Computed values

Within r²SCAN+U, Li2Zn6FeGaO8(CO3)2 in Pc is found to have a theoretical VBM–CBM gap of 1.7 eV.

Within r2SCAN, chalcopyrite BeSiAs2 in I-42d is found to have a theoretical VBM–CBM gap of 1.3 eV.

Within GW (G0W0 from HSE06), K2Ba(O2)2 in I4/mmm is found to have a theoretical VBM–CBM gap of 2.4 eV.

Within HSE06, Al2Sb3F15 in P31m is found to have a theoretical VBM–CBM gap of 6.7 eV.

Within r²SCAN+rVV10, PrTm4OsTe4 in Cm (remark: 4f levels left out) is found to have a theoretical VBM–CBM gap of 0.0 eV.

Within r²SCAN+rVV10, HoMnPS in P21/m (remark: 4f levels left out) is found to have a theoretical VBM–CBM gap of 0.7 eV.

Cr2Sn2S5 in P2/c was studied in HSE06+D3, where its theoretical VBM–CBM gap equals 1.1 eV.

Within r2SCAN, orthorhombic dicobalt silicide is found to have a theoretical VBM–CBM gap of 0.0 eV. As measured, it has a band gap of 0 eV (metallic, no gap).

Within r2SCAN, ZnWSiN4 in R3 is found to have a theoretical VBM–CBM gap of 2.9 eV.

Within HSE06+D3, Tl2Se in P31m is found to have a theoretical VBM–CBM gap of 1.1 eV.

Within r²SCANh, K2TiTe3 in Cmc2_1 is found to have a theoretical VBM–CBM gap of 1.3 eV.

SrMgVF6 in C2/c was studied in r²SCAN+U, where its theoretical VBM–CBM gap equals 2.9 eV.